{"compound": "S1 Se1 Zn2", "space_group": "P3m1", "method": "r2SCAN+rVV10", "formation enthalpy [eV per atom]": -0.89}
{"compound": "Dy2Pt2O7 pyrochlore", "system": "temperature: 300, mass of: Pt, mass: 118.7", "method": "Boltzmann equation in r2SCAN, with Pt's mass set to 118.7", "κl,avg (300 K, BTE, r2SCAN, mass of one element modified) [W/(m·K)]": 14.19, "largest eigenvalue of κ_lat (r2SCAN, phonon BTE, T = 300 K, one element's mass altered) [W/(m·K)]": 14.19, "κ_lat along the lowest-conductivity axis (T = 300 K, BTE, r²SCAN, mass of one atomic species changed) [W/(m·K)]": 14.19, "ratio of κph along the most conductive direction to that along the least conductive at 300 K with one element assigned a different mass (Boltzmann transport, r²SCAN meta-GGA)": 1.00, "r2SCAN BTE isotope-pure κph at T = 300 K, averaged over directions, with one element assigned a different mass [W/(m·K)]": 14.24, "mean fractional linewidth ⟨Γ/ω⟩ at T = 300 K from the phonon BTE (r2SCAN, one element assigned a different mass) [%]": 1.39}
{"compound": "Ni4(PO4)3", "space_group": "P21/c", "method": "r2SCAN+U", "density [g/cm3]": 4.24, "energy relative to the most stable decomposition products [meV atom⁻¹]": 53, "density of states at the Fermi energy [per eV per atom]": 0.09}
{"compound": "VFeSi2", "space_group": "P21", "method": "r2SCAN meta-GGA", "atomic volume [Å^3/atom]": 12.2}
{"compound": "Hf1 Se3", "space_group": "P21/m", "method": "r2SCAN+rVV10", "κL along a at 300 K (BTE, r2SCAN) [W/(m·K)]": 4.42, "b-axis lattice thermal conductivity at 300 K from the Boltzmann transport equation with r2SCAN [W/(m·K)]": 8.01, "c-axis phonon thermal conductivity κph at T = 300 K (Boltzmann transport equation, r²SCAN meta-GGA) [W/(m·K)]": 0.91, "cutoff MFP giving half of the total lattice thermal conductivity at 300 K by the BTE with the r2SCAN meta-GGA [nm]": 37.6, "isotope-pure κph at T = 300 K, averaged over directions (BTE, r2SCAN) [W/(m·K)]": 4.48, "Γ_4ph/Γ_total of heat-carrying phonons at 300 K (r2SCAN, BTE) [%]": 12.2}
{"compound": "F5 O1 V2", "space_group": "P1", "method": "HSE06 hybrid DFT", "computed bandgap energy [eV]": 2.47}
{"compound": "Cd1 Ga1 S1 Sb1", "space_group": "Pmn21", "system": "(110) surface", "method": "r2SCAN meta-GGA", "γ_surf [J/m2]": 0.40}
{"compound": "Mg4CuIn", "space_group": "I422", "system": "(100) surface", "method": "r2SCAN meta-GGA", "WF [eV]": 3.63}